Formula; Space group; Theory; Result
monoclinic ordered Y₂TiSn₀.₇₅Si₀.₂₅O₇; P2/m; r2SCANh; net magnetization 0.00 μB per atom
Bi4InSe7; C2/m; r2SCAN+rVV10; "theoretical density 7.38 g cm⁻³; E_compound − E_competing phases 58 meV per atom; cohesive energy (E_coh) 3.07 eV/atom; total density of states (TDOS) at E_F 0.53 per eV per atom"
monoclinic NaGaP; C2/m; HSE06; calculated energy gap 0.72 eV
orthorhombic Ca₃Ag₃Zn₈; Immm; r2SCAN+rVV10; net magnetization 0.00 μB per atom